Calculated properties

Compound; System; Method; Remark; Shortest Ta–Ta bond length [Å]; Largest bonded Ta–Ta distance [Å]; Surface–adsorbate Ta–O bond length [Å]
bare Ta(110) surface; "surface Ta atom (bonded to 10 Ta, and to O of the adsorbate; level with the adsorbate-free surface's top heavy atom; one of 5 alike) beside reacted O3 (split into 3 × O (on Ta)), θ = 0.81 nm⁻²"; r2SCAN+rVV10; other products may be lower; 2.81; 3.31; 2.01